Simulation summary

| formula | space group | case | functional | result |
|---|---|---|---|---|
| monoclinic La2B8O15 | P2/c, monoclinic | - | DFT-r2SCAN | electronic permittivity 3.41; ionic permittivity 8.49; refractive index 1.85; birefringence 0.008; reflectance below the gap 0.088; electronic polarisability 23.1 Å³ per formula unit |
| VBr3 | P-1 | at 600 K | r2SCAN+U+rVV10 | lattice thermal conductivity within one 100 nm grain (a) 1.3 W/(m K); lattice thermal conductivity within one 100 nm grain (b) 1.2 W/(m K); lattice thermal conductivity within one 100 nm grain (c) 0.54 W/(m K) |